Q: What does r2SCAN + Landauer transport give for the (32-52) twin GB in TaN (WC prototype) (remark: this method missed its lab check on pure metals' clean boundaries; sensitive to the cell, as the crystal has few channels)?
A: The RA product is 30.4 fΩ m², the average probability of electron reflection is 50.5 % and the Landauer–Büttiker conductance per unit area is 0.01660 ×10¹⁵ S/m².